DFT results

Q: What does DFT-LDA give for a (11-20)-oriented surface of BaCu2In in R-3m, rhombohedral (9.0 Å thin film)?
A: The work function is 3.37 eV.

Task: estimate the HISS result for a thin film exposing the (0001) face of CrPd3Cu3 (slab thickness of about 11 Å, indexed in the ordered cell, Cr atoms nearest the surface replaced with V) (remark: doubtful: the cells may be in different spin or electronic states, so their differences needn't come from the stated change).
Answer: work function 4.64 eV

Q: What does r2SCAN meta-GGA give for the (110) surface of LaYRuCu in F-43m (12.2 Å film)?
A: The work function is 2.98 eV.

Task: estimate the DFT-LDA result for the (10-11) surface of TiPt2Al4 in R-3m (10.9 Å film).
Answer: work function 4.70 eV

Task: estimate the r2SCAN+rVV10 result for a (110)-oriented surface of MoPtPdNi in P4mm, tetragonal (5.7 Å thin film).
Answer: work function 4.97 eV

Q: What does HSE06 hybrid DFT give for a (110)-oriented surface of K3Sb2 in C2/c, monoclinic (12.9 Å thin film)?
A: The work function is 2.49 eV.

Task: estimate the HSE06 hybrid DFT result for a (10-10)-oriented surface of Mg3Y2Au4 in P-3m1, trigonal (16.4 Å thin film) (remark: doubtful: the cells may differ in a second way, such as a distortion that only some of them made, so their differences needn't come from the stated change).
Answer: work function 3.43 eV

Q: What does GGA-PBEsol give for a (100)-oriented surface of BaIrPtGa2 in P4/nmm, tetragonal (8.7 Å thin film)?
A: The work function is 3.56 eV.

Task: estimate the GGA-PBEsol result for a (110)-oriented surface of CrCo5Al4 in P4/mmm, tetragonal (6.0 Å thin film).
Answer: work function 4.87 eV

Task: estimate the vdW-DF2 result for the (001) surface of Ni2Cu13 in P-1 (13.9 Å film).
Answer: work function 4.50 eV

Q: What does r2SCAN meta-GGA give for a thin film exposing the (001) face of BaSnBi2 (thickness: approx. 9 Å, indexing: ordered cell)?
A: The work function is 3.95 eV.

Q: What does r2SCAN meta-GGA give for a thin film exposing the (010) face of WSi2C3 (slab thickness of about 14 Å, indexed in the ordered cell, C atoms nearest the surface replaced with Ge)?
A: The work function is 4.59 eV.

Task: estimate the HSE06 hybrid DFT result for a thin film exposing the (100) face of Ba2Ag (~12 Å thick, outermost Ag replaced by Cd).
Answer: work function 2.73 eV

Q: What does r2SCAN+rVV10 give for the (110) surface of TiV5 in C2/m (10.9 Å film)?
A: The work function is 3.95 eV.

Q: What does TM give for the (10-10) surface of Mg3IrCu2 in P-3m1 (7.6 Å film)?
A: The work function is 3.46 eV.

Q: What does HSE06 hybrid DFT give for a (010)-oriented surface of Ag5Cu4 in Fmm2, orthorhombic (11.8 Å thin film)?
A: The work function is 4.16 eV.